* Ba2CuGaS4 (P21/m): r²SCAN b-axis hole effective mass 0.61 m0, hole effective mass at 9 degrees from the crystallographic c direction 3.9 m0, hole effective mass at 9° from the a* axis 5.6 m0
* CaCuO(AsO4) (P212121): r²SCAN hole effective mass along the a axis 2.1 m0
* KFeBr3 (Pnma): r2SCAN+U+rVV10 b-axis hole effective mass 1.7 m0, hole effective mass along the a axis 4.4 m0
* SrLaAsTe (R3m): r2SCAN+rVV10 mh (∥ ab) 0.63 m0, effective mass of holes in the c direction 0.70 m0
* MgZrO3 (R3c): r²SCAN mh (∥ ab) 6.3 m0, effective mass of holes in the c direction 4.0 m0
* Cs2KHTe (P4/mmm): r2SCAN+rVV10 mh (∥ ab) 1.6 m0, effective mass of holes in the c direction 0.42 m0
* Cs2BO2(OH) (Pnma): r²SCAN hole effective mass along the a axis 2.1 m0, effective mass of holes in the c direction 9.1 m0, b-axis hole effective mass 18 m0
* NaLuPo2 (R-3m): r2SCAN+rVV10 mh (∥ ab) 0.29 m0, effective mass of holes in the c direction 2.2 m0